Within optB86b-vdW, a neutral vacancy on the Pt sublattice (V(Pt)) in PtZn3 in Pm-3m, no. 221 (supercell of 32 atoms) is found to have a N(E) within ~0.4 eV of E_F of 0.313 states/eV per atom.